DFT results

crystal, space group, functional, result
tetragonal ordered Sn0.25Si0.25Ge0.5, P-4m2, DFT (r2SCAN), lowest optical phonon at the zone centre (negative if imaginary) 74.90 cm⁻¹
orthorhombic LiCH3S3, Pna21, MACE-MPA-0+D3(BJ) (machine-learned potential), energy of formation -0.32 eV/atom
orthorhombic Cr3CAs, Cmcm, DFT (PBE), largest spin moment on one atom 1.220 μB
rhombohedral Ni-Hg-Sn compound Ni6HgSn, R-3m, DFT (PBEsol), energy of formation 0.00 eV/atom